DFT results

Q: What does rev-vdW-DF2 on r2SCAN+rVV10 geometries give for the reaction Si-O + NH3 → Si-NH2 + H-O of one molecule with one Si-O bond in fluorosilicate glass (SiOF) with 7 atomic percent fluorine (model composition Si36F8O68) (single reaction site chosen for low E_TS and low E_product, 1.63 Å bond, first shell of attacked Si: 4 O, of leaving O: 2 Si, θ(Si–O–Si) = 123°) (remark: barely checked against measurements; the glass is a bond-switching model; probably about 0.2 eV too low, to judge by coupled cluster on molecules)?
A: The energy of the activated complex relative to the free gas and the bare glass is 0.28 eV.

Task: estimate the optB88-vdW//r2SCAN+rVV10 result for the reaction O-H* + Mo(C6H6)2 → O-Mo(C6H6)(C6H6·H)* at a full inhibitor layer of acetic acid (bound by AcOH + OH* → C2H3O2* + H2O; 3.4 per nm²) on amorphous SiO2 with 4.1 OH/nm² (1.45 nm² surface unit cell) (remark: not checked against measurements; a structure isn't fully relaxed; one patch of a glass that a learned potential made; the slab has a lower form).
Answer: transition-state energy relative to the separated reactants 1.65 eV, ΔE_TS, inhibited minus uninhibited surface, each at its best site 2.07 eV and ΔE_rxn (separated reactants → adsorbed products) 0.89 eV

Q: What does rev-vdW-DF2//r2SCAN+rVV10 give for the reaction O-H* + MoF6 → O-MoF5* + HF on β-Si3N4(0001) with mixed OH/NH termination (6.0 and 6.0 groups per nm², respectively) (1.50 nm² surface unit cell) (remark: r2SCAN+rVV10 missed its lab check on barriers; the slab has a lower form)?
A: The transition-state energy relative to the separated reactants is 0.61 eV.

Q: What does ωB97M-V//r2SCAN+rVV10 give for the reaction Mo(CO)6 → Mo(CO)5* + CO at a full inhibitor layer of CF3COOH (bound by CF3COOH + OH* → C2O2F3* + H2O; 3.6 per nm²), less one molecule per cell, on amorphous Al2O3 with 7.2 OH/nm² (1.11 nm² surface unit cell) (remark: not checked against measurements; one patch of a glass that a learned potential made; the slab has a lower form)?
A: The transition-state energy relative to the separated reactants is 0.56 eV, the surface reaction barrier starting from the adsorbed state is 1.68 eV, the ΔE_rxn (separated reactants → adsorbed products) is 0.10 eV and the ΔE, separated reactants → separated products is 0.28 eV.

Task: estimate the rev-vdW-DF2//r2SCAN+rVV10 result for the reaction [C5H4N]* + HfCp(NMe2)3 → NMe2* + [C5H4N]Hf(C5H5)(NMe2)2* (HfCp(NMe2)3 = (cyclopentadienyl)tris(dimethylamido)hafnium) at a full inhibitor layer of pyridine (bound by pyridine → C5H4N* + ½ H2; 4.7 per nm²) on clean tungsten (110) surface (1.48 nm² surface unit cell) (remark: not checked against measurements; from a constrained structure, not a true saddle).
Answer: transition-state energy relative to the separated reactants 5.67 eV and surface reaction barrier starting from the adsorbed state 6.27 eV

Task: estimate the rev-vdW-DF2//r2SCAN+rVV10 result for the reaction MoO2Br2 → MoO2Br* + Br* at a full inhibitor layer of (dimethylamino)trimethylsilane (bound by SiMe3(NMe2) → SiC5H14N* + ½ H2; 2.0 per nm²) on clean molybdenum (110) surface (1.54 nm² surface unit cell) (remark: not checked against measurements; its electronic state is in doubt; other bonds change too; the inhibitors move aside, over an unknown barrier).
Answer: transition-state energy relative to the separated reactants -3.74 eV and surface reaction barrier starting from the adsorbed state 0.66 eV

Task: estimate the optB88-vdW//r2SCAN+rVV10 result for the reaction Hf(NMe2)4 → C8H23HfN4* + H* (by C-H scission; Hf(NMe2)4 = tetrakis(dimethylamido)hafnium) at a full inhibitor layer of methoxytrimethylsilane (bound by SiMe3(OMe) → SiC4H11O* + ½ H2; 2.5 per nm²) on clean ruthenium (0001) surface (1.57 nm² surface unit cell) (remark: not checked against measurements).
Answer: transition-state energy relative to the separated reactants 0.13 eV, surface reaction barrier starting from the adsorbed state 1.02 eV, ΔE_TS, inhibited minus uninhibited surface, each at its best site 2.86 eV and ΔE_rxn (separated reactants → adsorbed products) -0.28 eV

Q: What does r2SCAN+rVV10 give for the reaction HfCp(OMe)3 → Hf(C5H5)(OMe)2* + OMe* (HfCp(OMe)3 = (cyclopentadienyl)trimethoxohafnium) on wurtzite CoO(0001) with 5.7 bridging OH per nm² (a model of cobalt's native oxide) (1.40 nm² cell) (remark: this method missed its lab check on barriers; other bonds change too; the saddle may be that of another motion)?
A: The transition-state energy relative to the separated reactants is -1.75 eV.

Q: What does rev-vdW-DF2//r2SCAN+rVV10 give for the reaction [C4H8O]H* + MoO2Cl2 → [C4H8O]MoOCl2(OH)* at a full inhibitor layer of butanal (bound by butanal + H* → C4H9O*; 3.0 per nm²), less one molecule per cell, on hydroxylated monoclinic ZrO2(-111), with 4.5 bridging OH per nm² (1.33 nm² cell) (remark: not checked against measurements)?
A: The transition-state energy relative to the separated reactants is 0.25 eV, the surface reaction barrier starting from the adsorbed state is 2.13 eV and the ΔE_rxn (separated reactants → adsorbed products) is 0.05 eV.

Task: estimate the r2SCAN on r2SCAN+rVV10 geometries result for the reaction B-N + HF → B-F + H-N of one molecule with one B-N bond in amorphous Si28B24N54C8H10 cell representing SiBCN with 8 at.% H (lowest value found among bonds of this type) (remark: barely checked against measurements; the glass is a bond-switching model; this glass's gap and easiest reactions may be those of defects; probably about 0.2 eV too low, to judge by coupled cluster on molecules; the molecule may have easier ways to react; the attacked bond doesn't fully break).
Answer: energy of the activated complex relative to the free gas and the bare glass -0.44 eV

Q: What does r2SCAN+rVV10 give for the reaction MoCl5 → MoCl4* + Cl* at a full inhibitor layer of butanal (bound by butanal → C4H7O* + ½ H2; 5.6 per nm²) on pristine TiN(100) (1.78 nm² surface unit cell) (remark: not checked against measurements; from a constrained structure, not a true saddle; the inhibitors move aside, over an unknown barrier; the top may be a constrained point on the way into the layer)?
A: The transition-state energy relative to the separated reactants is -1.06 eV and the ΔE_TS, inhibited minus uninhibited surface, each at its best site is 4.57 eV.

Task: estimate the optB88-vdW//r2SCAN+rVV10 result for the reaction O-H* + Hf(NMe2)4 → O-Hf(NMe2)3* + HNMe2 (Hf(NMe2)4 = tetrakis(dimethylamido)hafnium) at a full inhibitor layer of CF3COOH (bound by CF3COOH + OH* → C2O2F3* + H2O; 4.2 per nm²), less one molecule per cell, on amorphous HfO2 with 6.7 OH/nm² (1.19 nm² surface unit cell) (remark: not checked against measurements; from a constrained structure, not a true saddle; one patch of a glass that a learned potential made).
Answer: transition-state energy relative to the separated reactants -0.62 eV, surface reaction barrier starting from the adsorbed state 0.57 eV and ΔE_TS, inhibited minus uninhibited surface, each at its best site 1.39 eV